DFT results

## C(0001) [P63/mmc] deposited on SnF4(001) [I4/mmm]
r2SCAN+rVV10 with HSE06 band edges results
remark: this method failed a lab check: a barrier's change between two metals on one substrate
Schottky barrier Φ_n: 0.0436 eV
Schottky barrier Φ_p: 5.50 eV

## Fm-3m Pt(100) on Fm-3m NaF(100)
r2SCAN+rVV10 with HSE06 band edges results
remark: this method failed a lab check: a barrier's change between two metals on one substrate
Schottky barrier Φ_n: 4.52 eV
Schottky barrier Φ_p: 4.31 eV

## Bi on InAs(001)
r2SCAN with HSE06 band edges results
remark: this method failed a lab check: a barrier's change between two contacts on one III–V crystal; this method failed a lab check: a barrier's change between two nitrides or other such compounds on Si or Ge
Schottky barrier Φ_n: -0.193 eV
Schottky barrier Φ_p: 0.442 eV

## P42/mnm MoO2(100) on P3121 AlPO4(10-10)
r2SCAN+rVV10 with HSE06 band edges results
remark: this method failed a lab check: a barrier's change between two metals on one substrate
Schottky barrier Φ_n: 1.17 eV
Schottky barrier Φ_p: 6.67 eV